At the DFT-PBEsol level, weberite Sr2Sb2O7 (-2.4% biaxial strain in the (001) plane) shows a lowest zone-center optical phonon frequency (negative if imaginary) of 49.01 cm^-1, an ε_∞ (isotropic average) of 4.034 and a static refractive index n(0) averaged over directions of 2.009.

At the DFT (LDA) level, Ga6Se5S in P3m1, No. 156 (at 3 GPa) shows a volume per atom of 22 A^3/atom.